Simulation summary

SrMg3PbN4 in P-1, P1 order with 27% unlike pairs by r²SCAN (remark: doubtful: a label or description may not fit the structure that was computed) -> energy relative to the Cm order with 46% unlike pairs -8.394 meV/atom